formula, symmetry, functional, ρ [g/cm^3]
ScTa2O6, "P321, no. 150", r2SCAN, 8.05
CuPtSe4, "C2/m, no. 12", r²SCAN+rVV10, 8.24